Simulation summary

Calculations on the reaction Mo(N(CH3)2)4(g) + 8 HCOOH(g) → Mo(s) + 16 CO(g) + 20 H2(g) + 2 N2(g) with RPBE//rev-vdW-DF2 (remark: this method missed its lab check, putting depositions too far uphill) yield an electronic reaction energy of 18.69 eV, a reaction free energy with each gas at 1 bar (200 °C) of -4.89 eV, a reaction free energy with each gas at 1 bar (300 °C) of -8.78 eV and a reaction free energy with each gas at 1 bar (400 °C) of -12.70 eV.